Task: estimate the DFT (LDA) result for a substitutional silver impurity at the iridium site (site 2 of 2) in PaIr$_{3}$ (P4/mmm, no. 123) (under +2.4% of biaxial strain in the (001) plane, 1 in 24) (remark: doubtful: it includes the strain energy of another functional's geometry).
Answer: substitutional energy 1.1 eV

Task: estimate the PET-MAD-S 1.6+D3(BJ) (machine-learned potential) result for Li$_{2}$Mo$_{6}$P$_{3}$Cl$_{3}$ (Pm, no. 6) (remark: without LO-TO splitting).
Answer: top zone-centre optical mode 404 cm-1

Q: What does DFT (PBE) give for dhcp Pd(10$\bar{1}$0) surface (7.1 Å film)?
A: The DOS near E$_{F}$ (about ±0.2 eV) is 2.305 states/eV per atom.

Task: estimate the hybrid DFT (HSE06) result for ordered Sc$_{0.8}$In$_{0.2}$N(010) surface (Immm, no. 71) (9.0 Å film).
Answer: electron affinity (EA) 2.6 eV